Simulation summary

Formula; Symmetry; System; Method; Remark; Onset energy of strong light absorption (abs. coeff. 10/μm) [eV]; R(589 nm) [%]; 589 nm refractive index; Extinction coefficient at 589 nm; 193 nm refractive index; Extinction coefficient at 193 nm
strontium silicofluoride (SrSiF₆); No. 148; -; HSE06; doubtful: it relaxed to a cell whose proportions differ from the given one's by over 8%; 10.73; 1.769; 1.307; 0.000; 1.344; 0.000
Mg₂PN₃; No. 64; -; HSE06; -; 6.384; 12.01; 2.061; 0.000; 2.736; 0.163
InAl₃As₃P; No. 38; sheared by +3% between the [100] and [001] axes; PBEsol; -; 2.318; 35.63; 3.941; 0.279; 1.111; 2.558
BeMg₂SeTe₂; No. 44; +1.2% isotropic strain within the (010) plane; HSEsol; -; 4.195; 17.93; 2.469; 0.000; 2.170; 2.420